Crystal & System & Functional & Remark & Result \\
\hline
SiO$_2$ on (001) silicon & Si atom (bonded to 1 O at 1.68 Å and 3 Si at 2.34 to 2.35 Å; 2.0 Å from the defect's centre; 0.7 Å into the Si from the interface) at a regular Si-Si bond with added H (charge +1; 0.1 Å into the Si from the interface) in a stack & HSE06 ΔSCF & atoms' shifts narrowly missed their lab check; one small model of the interface; the passivant doesn't stay bonded at the defect; the named bond stays whole, and another breaks; the frozen core made Si's shifts 12% too large in test molecules & BE(Si 2p) − mean BE(Si 2p inside defect-free Si) 1.46 eV \\
non-crystalline SiO$_2$ on top of a single MoS$_2$ monolayer & Si atom (bonded to 4 O at 1.58 to 1.80 Å; 2.7 Å from the defect's centre; 3.8 Å into the amorphous SiO2 from the interface) at an O vacancy (charge +2; 1.8 Å into the amorphous SiO2 from the interface) in a stack & HSE06 ΔSCF on HSE06+D3(BJ) geometries & atoms' shifts narrowly missed their lab check; one small model of the interface; includes a wider rearrangement of the stack; the frozen core made Si's shifts 12% too large in test molecules & core-level shift (CLS) of Si 2p from its mean binding energy inside the pristine (defect-free) amorphous SiO$_2$ 2.13 eV \\